First-principles data

GGA-PBEsol gives alpha-quartz silicon dioxide an energy relative to the P6222 phase of -9.96 meV/atom.
WC gives WSi2 (space group Fm-3m) (remark: doubtful: it includes the strain energy of another functional's geometry) an energy relative to the P6222 phase of 824.7 meV/atom.